| compound | space group | system | functional | remark | result |
|---|---|---|---|---|---|
| ordered Ga₀.₄Al₀.₆Sb | No. 119 | neutral interstitial Sb (Sbᵢ), 30 atoms per supercell, pure elements as reference | DFT (LDA) | doubtful: it includes the strain energy of another functional's geometry | energy of formation 3.08 eV |
| FePdSb₄ (iron palladium antimonide) | No. 14 | (010) facet, film thickness 6.4 Å | DFT (r2SCAN) | doubtful: the cells may differ in a second way, such as a distortion that only some of them made, so their differences needn't come from the stated change | D(E) averaged from about 0.2 eV below to about 0.2 eV above EF 0.418 states/eV per atom |
| In6AlAs2Sb5 | Cm | neutral In vacancy (site 3 of 6), 42-atom cell | r2SCAN+D4 | doubtful | total spin magnetic moment of the cell 0.488 μB; largest single-site spin moment (m_max) 0.051 μB |
| ZrSn₃S₄Se₄ | No. 8 | In replacing Sn (In_Sn) (next to 2 S and 4 Se), 1 out of 6 | DFT (r2SCAN) | - | energy of substitution 0.21 eV |
| indium sulfide (In₂S₃) | No. 55 | P replacing S (P_S) (site 2 of 3), 1 out of 24 | rVV10 | - | energy of substitution 1.87 eV |
| ZrNi₂P₂ (zirconium nickel phosphide) | No. 139 | - | DFT (r2SCAN) | - | a-axis lattice constant 3.693 Å; unit-cell edge length c 9.434 Å |
| NiC₂N₂S₂ | No. 12 | Ga replacing Ni (Ga_Ni), 1 out of 4 | rVV10 | - | total spin magnetic moment of the cell 5 μB; largest single-site spin moment (m_max) 1.202 μB |
| SrAl2Te4 | Cccm | neutral Al vacancy, 28-atom cell | DFT (r2SCAN) | doubtful | total spin magnetic moment of the cell 0.111 μB; largest single-site spin moment (m_max) 0.033 μB |
| WRuO4 | Cmmm | - | DFT (LDA) | - | D(E) averaged from about 0.4 eV below to about 0.4 eV above EF 0.501 states/eV per atom |
| CaTiF5 | C2/c | O substituting for F (site 1 of 3), 1 in 20 | hybrid DFT (HSE06) | - | theoretical largest gap near EF 3.632 eV; theoretical HOMO-LUMO gap 1.696 eV; total spin magnetic moment of the cell 3 μB; largest single-site spin moment (m_max) 0.763 μB |
| Ti6BP2 | P-62m | - | DFT (PBEsol) | - | mean atomic volume 13.6 Å³ per atom |
| AgInGeS₄ | No. 82 | Sn replacing In (Sn_In), 1 out of 5 | WC | - | largest single-site spin moment (m_max) 0.131 μB |
| HPb2PF10 | P-1 | O substituting for F (site 3 of 5), 5% O | r2SCAN+rVV10 | - | a-axis lattice constant 4.563 Å; cell parameter along the b axis 4.710 Å; unit-cell edge length c 8.718 Å; average distance from the dopant site to its 3 nearest neighbors 2.451 Å; per-atom volume change ΔV/V0 0.933 % |
| ZrTiSe4 | C2/m | - | rVV10 | - | D(E) averaged from about 0.2 eV below to about 0.2 eV above EF 0.202 states/eV per atom |
| Sr₂BiF₂ (strontium bismuth fluoride) | No. 139 | (101) facet, film thickness 7.8 Å | PET-MAD-S 1.6 (machine-learned potential) | - | surface formation energy 0.70 J/m^2 |
| ordered Hf₀.₅Zr₀.₅Ag | No. 99 | (110) facet, film thickness 12.1 Å | rev-vdW-DF2 | doubtful: it includes the strain energy of another functional's geometry | surface formation energy 1.75 J/m^2 |
| NaTlCdTe2 | C2/m | Bi substituting for Cd, 1 in 6 | DFT (r2SCAN) | - | energy of substitution 1.76 eV |
| infinite-layer barium cuprate | - | neutral O vacancy (V_O), 32 atoms/cell | DFT (LDA) | - | D(E) averaged from about 0.4 eV below to about 0.4 eV above EF 0.240 states/eV per atom |
| Hf₂CuSi₄ (hafnium copper silicide) | No. 63 | (001) facet, film thickness 5.5 Å | BEEF-vdW | doubtful | D(E) averaged from about 0.2 eV below to about 0.2 eV above EF 0.584 states/eV per atom |
| CaMgF4 | C2/c | (110) surface, 9.6 Å film | hybrid DFT (HSE06) | - | theoretical direct gap Eg,dir 7.911 eV |
| CdSn₄Te₅ (cadmium tin telluride) | No. 79 | (110) facet, film thickness 20.9 Å | hybrid DFT (HSE06) | - | theoretical direct gap Eg,dir 0.783 eV |
| BaSrPtGe (barium strontium platinum germanide) | No. 160 | (112̄0) facet, film thickness 6.6 Å | hybrid DFT (HSE06) | doubtful: it includes the strain energy of another functional's geometry | surface formation energy 0.60 J/m^2 |
| calcium hydride iodide (CaHI) | No. 129 | 2D slab, thickness 1 layer | HSE06+D3 | - | energy of cleavage 0.17 J/m^2 |
| intermetallic MgSc₂Ni | No. 123 | - | r2SCAN+rVV10 | - | D(E) averaged from about 0.2 eV below to about 0.2 eV above EF 0.694 states/eV per atom; average band velocity magnitude at EF 3.790 10⁵ m/s |